Calculated properties

the rock-salt strontium polonide (001) surface (10.1 Å thick film) was studied in r²SCAN+SOC, where its ionization potential (IP) equals 3.9 eV.

A two-dimensional structure of Ac2SiBr2 (P-3m1) (thickness 1 layer) was studied in HISS, where its ionization potential (IP) equals 5.1 eV.

Within DFT-r2SCAN, the (100) surface of In2GaAlTe4 (C2) (17.6 Å film) is found to have an ionization potential (IP) of 5.1 eV.

the GaAlNP (11-20) surface (P3m1) (7.0 Å thick film) was studied in PBEsol+D3(BJ), where its ionization potential (IP) equals 5.4 eV.